Calculated properties

Task: estimate the r2SCAN+rVV10 shifted to the HSE06 gap result for C13H12S2 in No. 18.
Answer: long-wavelength refractive index 1.89, high-frequency dielectric constant ε_∞ 3.56, index of refraction at 589 nm 1.95, Δn (long-wavelength limit) 0.242, 589 nm birefringence 0.282 and Abbe coefficient 20

Q: What does DFT-r2SCAN give for In3AuPt12 in No. 123?
A: The absorption cross section per unit volume of a small sphere in water from 400 to 700 nm is 15 μm²/μm³ and the absorption cross section per unit volume of a small sphere in water from 700 to 1350 nm is 4.1 μm²/μm³.

Task: estimate the DFT-r2SCAN result for IrCoFeV in No. 47.
Answer: (ρλ)_max (worst transport axis) 12.4 ×10⁻¹⁶ Ω m² and transport spin polarization -54 %

Task: estimate the DFT-r2SCAN result for GaMn5V4 in No. 123.
Answer: shortest V–Mn distance 2.55 angstrom and shortest Mn–Ga distance 2.62 angstrom

Q: What does DFT-r2SCAN give for PdLaP in No. 194?
A: The (ρλ)_max (worst transport axis) is 113 ×10⁻¹⁶ Ω m².

Task: estimate the DFT-r2SCAN result for Zn2Rh3Mn in No. 65.
Answer: ω_p 3.24 eV, rms band velocity at the Fermi level 3.38 ×10⁵ m/s, product of electrical resistivity ρ and carrier mean free path λ 17.8 ×10⁻¹⁶ Ω m², ω_p,min 2.92 eV, max. plasma freq. 3.74 eV and ρλ product along the best axis 13.9 ×10⁻¹⁶ Ω m²

Task: estimate the DFT-r2SCAN result for Ni2Sc5As in No. 140.
Answer: absorption cross section per unit volume of a small sphere in water from 400 to 700 nm 18 μm²/μm³ and absorption cross section per unit volume of a small sphere in water from 700 to 1350 nm 5.9 μm²/μm³

Task: estimate the DFT-HSE06 result for ErFe4Al9Si6 in P42/nmc (remark: 4f levels left out).
Answer: calculated band gap E_g 0.00 eV